DFT results

* monoclinic arsenic selenide [C2/m, No. 12], substitutional silver impurity at the arsenic site, Wyckoff position 4i, 6-fold coordinated by Se, average bond length 2.68 Å: r²SCAN+rVV10 (remark: this charge state isn't settled) shortest Ag–Se separation, defect charge 0 2.65 Å, silver displacement from the lattice site in the 0 charge state 0.10 Å
* tetragonal ordered Mg0.5Zn0.5Se [P-4m2, No. 115], silver at an interstitial site, ordered phase of the alloy: HSE06 hybrid DFT shortest Ag–Se separation, defect charge +1 2.63 Å